PtPdH6 in R-3, #148, (10-10)-plane biaxial strain: +0.8%; PBEsol; mean atomic volume: 8.1 Å³ per atom